First-principles data

[PBE0-D3(BJ)] gas-phase reaction Ga(Me-amd) → Ga + Me-amd, Me-amd: N,N'-dimethylacetamidinato: shortest Ga-N separation between the reactant's central atom and its leaving ligand = 2.115 Å, max. Ga-N bond length, leaving ligand in reactant = 2.124 Å, total Wiberg-Mayer bond index to the leaving ligand = 1.06, total Bader charge of the departing ligand in the reactant complex = -0.64 e, vertical bond dissociation energy, electronic energy only = 381 kJ/mol
[PBE0-D3(BJ)] gas-phase reaction Ga(iPr-amd)3 → Ga(iPr-amd)2 + iPr-amd, iPr-amd: N,N'-diisopropylacetamidinato: shortest Ga-N separation between the reactant's central atom and its leaving ligand = 2.081 Å, max. Ga-N bond length, leaving ligand in reactant = 2.102 Å, total Wiberg-Mayer bond index to the leaving ligand = 0.92, total Bader charge of the departing ligand in the reactant complex = -0.61 e, vertical bond dissociation energy, electronic energy only = 403 kJ/mol